Calculated properties

| compound | system | functional | remark | lg(A/s⁻¹) for the forward reaction of the adsorbed reactant, T = 250 °C | log10 of the rate constant from the adsorbed state in s⁻¹ at 250 °C |
|---|---|---|---|---|---|
| pristine TiN(100) | reaction BuSH → SH* + C4H9* (BuSH = butanethiol), 1.16 nm² supercell, gas pressure 10 Pa | transition-state theory on r2SCAN+rVV10 | this method missed its lab check on sticking probabilities; with estimated vibrations | 13.4 | 4.7 |
| amorphous HfO₂ with 6.7 OH per 100 Å² of surface | reaction O-H* + Hf(NEtMe)4 → O-Hf(NEtMe)3* + HNEtMe (Hf(NEtMe)4 = tetrakis(ethylmethylamido)hafnium) at a full inhibitor layer of butanethiol (bound by BuSH + OH* → C4H9S* + H2O; 3.3 per nm²), 1.19 nm² supercell, gas pressure 10 Pa | transition-state theory on r2SCAN+rVV10 | not checked against measurements; from a constrained structure, not a true saddle; one patch of a glass that a learned potential made; with estimated vibrations | 9.4 | -4.1 |